Calculated properties

Formula  Symmetry  Case  Theory  Average volume per atom [Å³ per atom]
Mg₄V₂O₉  P3̄c1  -  r2SCAN  9.9
Li₂MgFeSi₅O₁₃  P1̄  -  r2SCAN  11.2
Mo₂Fe₃Si  P6₃/mmc  -  r2SCAN  12.7
ZrNb2  I4/mmm  -  r2SCAN  19.7
Bi₁₆FeSn₁₅O₅₆  C2/m  -  PBEsol  13.6
YOs₂Si₂  I4/mmm  -  r2SCAN  16.7
CaNbO₄  P1̄  -  HSEsol  13.8
Ra2Ba3Ta4O15  P-3m1  -  r2SCAN  14.7
Ge₇Si₉  P1  -  r2SCAN+rVV10  21.1
Y₁₀CoAl₃  P6₃/mmc  -  r2SCAN+rVV10  27.0
Ag₃TeS  P1̄  -  r2SCAN+rVV10  21.8
Ti5GeSi2  I4/mcm  -  r2SCAN  15.6
ErTl₇  P4/mmm  no spin  r2SCAN+rVV10  27.2
EuNb₈O₁₄  Pbam  -  r2SCAN  12.3
Zn2NBr  Pna21  -  r2SCAN+rVV10  17.6
ZnScGaO₄  Imma  -  HSE06  11.1